Calculated properties

wurtzite gallium nitride, rhenium replacing gallium, charge +3, spin 1/2, about Cs symmetry, nucleus: Ga with 4 N at 1.91 to 2.05 Å, 3.28 Å from the atom with the most spin, mean of 4 alike / DD-PBE0 on HSE06 geometries (remark: the isotropic part lacks core polarization) / A_iso(⁶⁹Ga): 55.6 MHz / axial hyperfine coupling constant b of ⁶⁹Ga (with A∥ = a + 2b): 6.02 MHz